Simulation summary

When an In atom (bonded to 4 O and 1 H; to 5 O without the defect; 1.90 Å from the defect) at an O vacancy holding one H (charge +1; as H on metal; the missing O was bonded to 1 In and 2 Ga; nearest metals Zn at 2.0 Å, In at 2.3 Å, Ga at 2.7 Å, Ga at 3.1 Å and Ga at 3.4 Å) in amorphous phase of In-Ga-Zn-O with 1:4:1 cation stoichiometry is calculated with HSE06 on r²SCAN geometries (remark: such values missed their lab check, which had only other elements; a learned potential made the glass; includes a lasting rearrangement of the glass), the QCC C_Q for In-115 is -101 MHz.